Simulation summary

- diffusion of the interstitial O along the Σ5 (210)[001] symmetric tilt grain boundary in CsCl-type RuAl: RPBE (remark: not checked against measurements) E_m along [001] 0.27 eV, E_m along [12̄0] 1.53 eV, lowest-direction migration energy relative to bulk -0.99 eV, migration barrier in the easiest direction minus the bulk's, plus the segregation energy -1.87 eV
- Ni₂Al₃ (P3̄m1), vacancy-assisted Ti migration, Al-site substitutional–vacancy pair, vacancy also on the Al site: r²SCAN (remark: not checked against measurements; an upper bound; activation energies built on it missed their lab check) migration energy in the (001) plane 0.89 eV, E_m (3D), upper bound 1.18 eV, peak energy of the highest impurity–vacancy exchange step, measured from the most strongly bound impurity–vacancy pair 0.67 eV
- alpha-BeO, He diffusing interstitially, path: the lowest for long-range travel along one line, charge 0: HSE (remark: not checked against measurements) barrier height for migration 1.82 eV, volume of migration, defined as +∂E_m/∂p 2.2 Å3, dE_m/dε for in-plane biaxial strain, (001) plane (ε > 0 in tension) -160 meV/%, change in migration barrier per unit tensile strain, uniaxial stress along [100] -60 meV/%
- diffusion of the pair of substitutional P and a vacancy on Si sites along the (103)[010] symmetric tilt grain boundary in C11b WSi2: GGA-PBEsol (remark: not checked against measurements) E_m along [010] 1.65 eV, E_m along [3̄01] 1.95 eV, lowest-direction migration energy relative to bulk 0.69 eV, migration barrier in the easiest direction minus the bulk's, plus the segregation energy -0.44 eV
- GaAs, S diffusing interstitially, path: the lowest for long-range travel, charge 0: GGA-PBEsol barrier height for migration 0.70 eV
- diffusion of the pair of substitutional In and a vacancy on Ni sites in bulk CsCl-type NiAl: GGA-PBEsol (remark: not checked against measurements) migration energy (E_m) 2.61 eV
- RhAl (Pm3̄m), vacancy-assisted Cr migration, Rh-site substitutional–vacancy pair, vacancy also on the Rh site: r²SCAN (remark: not checked against measurements; an upper bound; activation energies built on it missed their lab check) barrier to long-range 3D migration 3.67 eV, peak energy of the highest impurity–vacancy exchange step, measured from the most strongly bound impurity–vacancy pair 3.04 eV
- MoC (P6̄m2), vacancy-assisted Cd migration, Mo-site substitutional–vacancy pair, vacancy also on the Mo site: PBEsol on r²SCAN geometries (remark: not checked against measurements; activation energies built on it missed their lab check) migration energy in the (001) plane 3.78 eV, E_m (3D), upper bound 3.95 eV, peak energy of the highest impurity–vacancy exchange step, measured from the most strongly bound impurity–vacancy pair 2.20 eV